Computed values

[r2SCAN+rVV10] Zn₃Hf (space group Pm-3m): magnetization M = 0.00 μ_B/atom
[HSE06 hybrid DFT] CaSbO₂I (space group I4mm): calculated direct band gap = 2.99 eV
[r2SCAN+rVV10] PtK₂Te (space group Cmcm): frequency of the softest optical mode at the Brillouin-zone center = -21 cm-1, max. Gamma-point phonon frequency (incl. LO/TO splitting) = 188 cm-1
[r2SCAN+rVV10] In₂CaP₂ (space group P6₃/mmc) (remark: without LO-TO splitting): highest optical phonon frequency at Γ = 308 cm-1